We ran DFT-r2SCAN on Nb6VSn (Cmmm) and found that its per-atom electron population of the occupied Sn(5p) states is 2.9 and its occupied Sn 5p band center relative to the Fermi level is -3.30 eV. When ZnMn3O(PO4)3 (P21/m) is calculated with r2SCAN+U, the per-atom electron population of the occupied Zn(3d) states is 10, the centre of gravity of the occupied Zn 3d states with respect to the top of the valence band is -6.15 eV, the per-atom electron population of the occupied Mn(3d) states is 4.9, the centre of gravity of the occupied Mn 3d states with respect to the top of the valence band is -3.81 eV, the per-atom electron population of the occupied P(3p) states is 1.0 and the centre of gravity of the occupied P 3p states with respect to the top of the valence band is -6.26 eV. We ran DFT-r2SCAN on tetragonal Fe2SrAsP (I4mm, tetragonal) and found that its per-atom electron population of the occupied P(3p) states is 4.3 and its occupied P 3p band center relative to the Fermi level is -3.87 eV. We ran DFT-r2SCAN on rhombohedral Re2KCsO8 (R-3m, rhombohedral) and found that its per-atom electron population of the occupied Cs(5p) states is 6.0, its centre of gravity of the occupied Cs 5p states with respect to the top of the valence band is -4.97 eV, its per-atom electron population of the occupied K(3p) states is 6.0, its centre of gravity of the occupied K 3p states with respect to the top of the valence band is -10.22 eV, its per-atom electron population of the occupied Re(5d) states is 3.9 and its centre of gravity of the occupied Re 5d states with respect to the top of the valence band is -3.73 eV. We ran DFT-r2SCAN on Mg2IrCu (P4/mmm) and found that its per-atom electron population of the occupied Ir(5d) states is 8.6, its occupied Ir 5d band center relative to the Fermi level is -2.30 eV, its per-atom electron population of the occupied Cu(3d) states is 9.8 and its occupied Cu 3d band center relative to the Fermi level is -3.17 eV. We ran r2SCAN+rVV10 on monoclinic Bi2O6C4 (C2/m, monoclinic) and found that its per-atom electron population of the occupied O(2p) states is 4.8 and its centre of gravity of the occupied O 2p states with respect to the top of the valence band is -4.24 eV. When tetragonal UCs2Br5Cl (I4mm, tetragonal) is calculated with r2SCAN+U, the per-atom electron population of the occupied Cs(5p) states is 6.0, the centre of gravity of the occupied Cs 5p states with respect to the top of the valence band is -7.46 eV, the per-atom electron population of the occupied U(6d) states is 2.3, the per-atom electron population of the occupied U(5f) states is 2.8, the centre of gravity of the occupied U 5f states with respect to the top of the valence band is -0.75 eV and the per-atom electron population of the occupied Br(4p) states is 5.4. When Ba2MgSn6 (P-3m1) is calculated with DFT-r2SCAN, the per-atom electron population of the occupied Ba(5p) states is 6.0, the occupied Ba 5p band center relative to the Fermi level is -14.26 eV, the per-atom electron population of the occupied Sn(5s) states is 1.6, the occupied Sn 5s band center relative to the Fermi level is -7.21 eV, the per-atom electron population of the occupied Sn(5p) states is 3.0 and the occupied Sn 5p band center relative to the Fermi level is -2.74 eV.